DFT results

compound, space group, system, method, remark, result, measured
La2Y2PtCu3, Pmm2, -, MACE-MPA-0 (machine-learned potential), -, mean atomic volume 23.7 Å3/atom, -
rhombohedral Y2Co17, -, "Ir-for-Co substitution (14-fold site), sublattice concentration 1/34", r²SCAN, -, lattice parameter a 8.283 Å; c-axis lattice parameter 12.15 Å; average of the 14 shortest interatomic distances from the doping site 2.662 Å; ΔV/V (per-atom volumes) 0.869 %, -
orthorhombic Ca3La3Sn4, Amm2, "Zr-for-La substitution (site 1 of 2), sublattice concentration 1/9", AM05, -, DOS near EF (about ±0.4 eV) 0.664 states/eV per atom, -
monoclinic Na2HSI, P21/m, "neutral vacant I site, 40-atom supercell", HSE06, "doubtful: a hybrid seldom loses a moment, so this one has probably kept a false state from its start", theoretical widest gap in the density of states around EF 3.616 eV; theoretical ε(lowest unoccupied) − ε(highest occupied) 0.000 eV; total magnetization of the cell 0.000 μB; max. atomic spin moment ms 0.000 μB, -
rhombohedral Te2Se, R3m, -, r2SCAN+D3(BJ), -, mean atomic volume 30.9 Å3/atom, -
tetragonal CdZn2O3 (100), I-4m2, film thickness 6.6 Å, r2SCAN+D4, -, ionization energy 5.82 eV, -
YbCoIn5, P4/mmm, "neutral Co vacancy, 28-atom cell", GGA-PBEsol, "doubtful: the average over energy may be far from the value at the Fermi level itself, and can even change the other way", DOS near EF (about ±0.4 eV) 1.408 states/eV per atom, -
rhombohedral GaAlSe3 (11-20), R3c, film thickness 6.4 Å, GGA-PBEsol, "doubtful: the cells may differ in a second way, such as a distortion that only some of them made, so their differences needn't come from the stated change", conduction band minimum below the vacuum level 4.83 eV, -
orthorhombic Y5Ni2Te, Fmmm, "Br-for-Te substitution, sublattice concentration 1/4", GGA-PBEsol, -, lattice parameter a 10.74 Å; lattice parameter b 10.74 Å; c-axis lattice parameter 13.05 Å; average of the 10 shortest interatomic distances from the doping site 3.263 Å; ΔV/V (per-atom volumes) -0.091 %, -
ScCo2ZnGe2, P-3m1, "Cd substituting for Zn, 1 in 6", r2SCAN+rVV10, -, DOS near EF (about ±0.4 eV) 0.629 states/eV per atom, -
hexagonal CmCl3 (10-10), P63/m, film thickness 19.1 Å, GGA-PBEsol, -, conduction band minimum below the vacuum level 4.97 eV, -
monoclinic Si2GeO6, C2, -, GGA-PBEsol, -, bulk modulus B0 35 GPa, -
AuSbS2, P-1, "Hf substituting for Sb, 1 in 8", optPBE-vdW, doubtful: it includes the strain energy of another functional's geometry, ΔE_sub -2.33 eV, -
hexagonal Sr2PdCuAs2, P-6m2, "Ba-for-Sr substitution, sublattice concentration 1/8", GGA-PBEsol, doubtful, DOS near EF (about ±0.4 eV) 0.276 states/eV per atom, -
trigonal TlHgGaF6, P312, -, r²SCAN, -, heat of formation -2.26 eV/atom, -
orthorhombic W5Ag (010), Cmmm, film thickness 13.9 Å, WC, -, work function φ 3.91 eV, -
tetragonal In2CS, P-4m2, -, HSE06, -, lattice parameter a 3.818 Å; c-axis lattice parameter 5.660 Å; crystallographic density Dx 5.509 g/cm³; average nearest-neighbor distance 2.295 Å; average distance d_avg from C to the 4 nearest atoms 2.199 Å, -
rhombohedral B2PSb (11-20), R3m, film thickness 6.9 Å, PET-OMat-S (machine-learned potential), -, specific surface energy 1.06 J m-2, -
rhombohedral HgZn3S3Se (11-20), R3m, film thickness 5.9 Å, HSE06, -, average nearest-neighbor distance 2.331 Å; slab thickness between the outermost nuclei 4.511 Å; minimum nearest-neighbour distance 2.260 Å, -
tetragonal Hg2Zn2SeTe3, P-4m2, "As-for-Te substitution (next to 2 Hg and 2 Zn), sublattice concentration 1/12", LDA, -, theoretical ε(lowest unoccupied) − ε(highest occupied) 0.000 eV, -
triclinic La6GeAs3S2, P-1, "neutral Ge self-interstitial, 36-atom supercell", r²SCAN, -, max. displacement of host atoms 0.494 Å, -
VCdI4, -, "neutral vacant Cd site in a sheet, 36-atom cell, chemical potentials of the pure elements", r2SCAN+D3(BJ)-ATM, doubtful: it includes the strain energy of another functional's geometry, formation energy 1.96 eV, -
8H-silicon carbide, -, "In-for-Si substitution (site 3 of 4), 3.12% In-doped", GFN1-xTB (tight binding), -, theoretical widest gap in the density of states around EF 1.815 eV; theoretical ε(lowest unoccupied) − ε(highest occupied) 0.000 eV, "undoped SiC (8H, P63mc): band gap = 2.86 eV (indirect, exciton gap)"
CsCl-type CaHg, Pm-3m, "(110) surface, 13.1 Å film", r²SCAN, -, specific surface energy 0.64 J m-2, -